Simulation summary

formula, case, functional, remark, log10 k_ads→TS (k in s⁻¹) at 400 °C, log10 k_ads→TS (k in s⁻¹) at 550 °C, log10 k_ads→TS (k in s⁻¹) at 700 °C
clean (110) surface of InAs, "reaction Ga(C2H5)3(g) → Ga(C2H5)2* + C2H5* (dissociative adsorption; Ga(C2H5)2 goes to the As atom and C2H5 to the In atom) at two bonded surface atoms (bare In and bare As), 1.57 nm² cell", transition-state theory on r2SCAN+rVV10, this method missed its lab check on barriers; a higher saddle may lie on the way; a lower path may exist, 8.2, 8.9, 9.3